compound	case	functional	remark	result
O-precovered Ru(0001) (0.25 ML, hcp sites, 2×2)	Ti atom (bonded to 4 Br, and to O and 2 Ru of the surface) of intact adsorbed TiBr4, surface concentration Γ = 0.99 nm⁻²	r2SCAN ΔSCF on r2SCAN+rVV10 geometries	not checked against measurements; partly dissociated, with a bond stretched by over 18%; at best metastable, as a reacted form is lower; a bond of the surface opens; less sure for a transition metal in a compound	core-level Ti 2p3/2 binding-energy shift (relative to Ti bonded to 4 Br in gaseous TiBr4, after adding the adsorbate-free surface's work function) -3.63 eV; initial-state part of the Ti 2p3/2 shift (relative to Ti bonded to 4 Br in gaseous TiBr4, after adding the adsorbate-free surface's work function) -0.43 eV; final-state (screening) part of the Ti 2p3/2 shift (relative to Ti bonded to 4 Br in gaseous TiBr4, after adding the adsorbate-free surface's work function) -3.20 eV
hydroxylated anatase TiO2(001), with 4.7 terminal OH per nm²	Ti atom (bonded to 4 Cl, and to O of the surface) of intact adsorbed TiCl4, coverage 0.78 per nm²	PBEsol ΔSCF on r2SCAN+rVV10 geometries	not checked against measurements; the real surface's full reconstruction is left out; a bond of the surface opens; less sure, as electrons probably drifted into a level that the hole pulls down; less sure for a transition metal in a compound	core-level Ti 2p3/2 binding-energy shift (relative to Ti bonded to 4 Cl in gaseous TiCl4) -1.40 eV